Task: estimate the TPSS result for P_Si (site 1 of 8) in GeSi₈C in R3m (site fraction 1/32) (remark: doubtful: it includes the strain energy of another functional's geometry).
Answer: substitution energy -0.58 eV

Task: estimate the PET-OMAD-S (machine-learned potential) result for As_Se (site 1 of 2) in BeCdSe₂ in Pmc2₁ (site fraction 1/16).
Answer: substitution energy 1.82 eV

Task: estimate the r2SCAN+rVV10 result for Pb_Li (next to 1 As, 3 Li and 2 Sb) in Cs₂Li₄AsSb in Pmm2 (site fraction 1/16) (remark: doubtful).
Answer: substitution energy 1.67 eV

Task: estimate the DFT-PBEsol result for Au_Li in LiPd₂ in Fd3̄m (site fraction 1/8).
Answer: substitution energy 0.97 eV

Q: What does SevenNet-0+D3(BJ) (machine-learned potential) give for As substituting for Cu in Cu2ZnSnSe4 in I-42m (1 in 10)?
A: The substitution energy is 1.36 eV.

Task: estimate the DFT (r2SCAN) result for Cr_Mo (15-fold site) in Mo₄Ni₃ in Cmmm (site fraction 1/16).
Answer: substitution energy 0.15 eV

Task: estimate the BEEF-vdW result for I substituting for S (next to 4 Cd) in CdHgSSe in P3m1 (1 in 9) (remark: doubtful: it includes the strain energy of another functional's geometry).
Answer: substitution energy 0.36 eV

Task: estimate the MACE-MPA-0 (machine-learned potential) result for Zr_Sr in cubic perovskite SrSiO₃ (site fraction 1/8).
Answer: substitution energy 2.04 eV

Q: What does hybrid DFT (HSE06) give for Zr_Ca in calcium-intercalated graphite (CaC₆) (site fraction 1/8) (remark: doubtful)?
A: The substitution energy is 1.02 eV.

Q: What does hybrid DFT (HSE06) give for In_Cd in Mg₃CdO₄ in Cmmm (site fraction 1/4) (remark: doubtful: the cell isn't fully relaxed)?
A: The substitution energy is 1.31 eV.

Task: estimate the DFT (r2SCAN) result for Re_Mn (site 1 of 2) in MgMn₅O₈ in I4̄m2 (site fraction 1/10) (remark: not the ground state; doubtful).
Answer: substitution energy 4.44 eV

Task: estimate the TM result for O_P (6-fold site) in MgFe₆P₄ in P6̄m2 (site fraction 1/12) (remark: doubtful: it includes the strain energy of another functional's geometry).
Answer: substitution energy 1.40 eV

Task: estimate the DFT (r2SCAN) result for Au_Pt in MoPtNi₂ in Pnma (site fraction 1/8).
Answer: substitution energy 1.19 eV

Task: estimate the N12 result for Se_S in LaCu₃S₃ in R3̄ (site fraction 1/12) (remark: doubtful: it includes the strain energy of another functional's geometry).
Answer: substitution energy 0.29 eV

Q: What does PET-OMat-S (machine-learned potential) give for Cr_W in Nb₅WC₃ in P3m1 (site fraction 1/4)?
A: The substitution energy is 0.42 eV.

Task: estimate the DFT (r2SCAN) result for O_F in Cs₄HF₃ in Pm3̄m (site fraction 1/12).
Answer: substitution energy 4.09 eV

Q: What does DFT (LDA) give for In substituting for Mg in CaMgP in I4/mmm (1 in 10) (remark: doubtful: the cell isn't fully relaxed)?
A: The substitution energy is 0.36 eV.

Q: What does DFT-PBEsol give for Si substituting for V in Sr3MgV2O9 in P-3m1 (1 in 6)?
A: The substitution energy is 1.01 eV.

Task: estimate the hybrid DFT (HSE06) result for Bi_Te (next to 1 In and 2 Sc) in ScInTe₃ in Cc (site fraction 1/18) (remark: doubtful: it includes the strain energy of another functional's geometry).
Answer: substitution energy 2.17 eV

Task: estimate the DFT (r2SCAN) result for Fe_Cu (4-fold site) in Sr₃Cu₉Al₂ in C2/m (site fraction 1/18).
Answer: substitution energy 0.66 eV

Task: estimate the rVV10 result for W_Ta in TaRuPt₂ in P4/mmm (site fraction 1/8) (remark: doubtful: it includes the strain energy of another functional's geometry).
Answer: substitution energy 1.76 eV

Q: What does DFT (r2SCAN) give for Ge_In in In₂AlN₂As in Imm2 (site fraction 1/10)?
A: The substitution energy is 1.27 eV.

Q: What does DFT (r2SCAN) give for In_Zn (next to 4 S) in Mg₂Zn₂S₃Se in R3m (site fraction 1/8)?
A: The substitution energy is 1.69 eV.

Task: estimate the DFT (r2SCAN) result for Ni_Pt in MgPt₂Ga in P4/mmm (site fraction 1/16).
Answer: substitution energy 1.04 eV

Q: What does DFT (r2SCAN) give for Bi substituting for Te (site 5 of 5) in Zr4SnSe5Te5 in P3m1 (1 in 15) (remark: doubtful: it includes the strain energy of another functional's geometry)?
A: The substitution energy is 1.87 eV.

Task: estimate the DFT (r2SCAN) result for Al_Pt (site 2 of 2) in FePt₃ in P4/mmm (site fraction 1/24).
Answer: substitution energy -1.80 eV

Task: estimate the rev-vdW-DF2 result for Bi_Te in HfTiSe₃Te in P3m1 (site fraction 1/4) (remark: doubtful: it includes the strain energy of another functional's geometry).
Answer: substitution energy 1.29 eV

Task: estimate the BEEF-vdW result for In substituting for Zn in RuZn6 in Fm-3m (1 in 24) (remark: doubtful: it includes the strain energy of another functional's geometry).
Answer: substitution energy 0.74 eV

Q: What does r2SCAN+D3(BJ)-ATM give for Ge_In in Li₂InGaS₄ in I4̄ (site fraction 1/4)?
A: The substitution energy is 2.13 eV.

Task: estimate the hybrid DFT (HSE06) result for Fe substituting for Al (site 2 of 2) in In3AlAs4 in Cm (1 in 6).
Answer: substitution energy 1.58 eV

Q: What does PET-MAD-S 1.6 (machine-learned potential) give for Pt_Rh in CdRh₂O₄ in I4₁/amd (site fraction 1/8)?
A: The substitution energy is 1.27 eV.

Task: estimate the DFT-PBEsol result for Ta_Sc in ScRuGa₅ in P4/mmm (site fraction 1/4).
Answer: substitution energy 1.90 eV